Computed values

InAl3P2Sb2 (space group R3m, rhombohedral), Sn replacing Sb (next to 4 Al), sublattice concentration 1/8 / LDA (remark: doubtful: the moment doesn't fit the electron count, so bands are partly filled on this k-mesh) / total magnetization of the cell: 0.511 μB / largest local magnetic moment (spin contribution): 0.136 μB
Pm2O3 (space group P-3m1, trigonal), neutral Pm interstitial, 30-atom host supercell / mBEEF (remark: doubtful; 4f moments left out) / total magnetization of the cell: 0.626 μB / largest local magnetic moment (spin contribution): 0.243 μB